Simulation summary

We ran HSE06 on a lanthanum–tungsten defect pair (La_Hf–W_Hf) in ordered Hf0.5Zr0.5O2 [Pc] (polar orthorhombic phase, Hf and Zr in alternate (001) planes, charge -1, spin 1, about C1 symmetry, nucleus: Zr with 7 O at 2.01 to 2.34 Å, 3.44 Å from the atom with the most spin) (remark: not checked against measurements) and found that its CQ(⁹¹Zr) is 19.7 MHz and its EFG asymmetry (Vxx − Vyy)/Vzz is 0.31. When the reaction HCHO* → CH2* + O* on Ir(111) precovered with 1.9 (EtCp) per nm² (1.61 nm² cell) is calculated with rev-vdW-DF2 (remark: this method missed its lab check on clean surfaces' barriers; any barrier to entering the layer is left out), the transition-state energy relative to the gas-phase reactant is -0.03 eV. We ran r2SCAN+rVV10 on rev-vdW-DF2 geometries on an ordered monolayer of the alkyne C6H10 (R-C≡CH → RCC* + ½ H2, R = butyl) on bare RuAl(110) surface (3.19 molecules/nm², 2 per cell) (remark: not checked against measurements; r2SCAN+rVV10's magnetism here may be an artefact) and found that its SAM formation energy per molecule vs the unfunctionalized surface and gas-phase precursor (negative if exothermic) is -2.60 eV and its surface work function prior to functionalisation is 4.82 eV. When gaseous LaCl3(OMe2) (name: trichloro(dimethyl ether)lanthanum) is calculated with CCSD(T)//ωB97X-D3(BJ) (remark: not checked against measurements), the vertical ionization potential is 10.78 eV, the AIE is 9.68 eV, the adiabatic EA is 0.68 eV and the vertical electron detachment energy of the anion is 1.24 eV.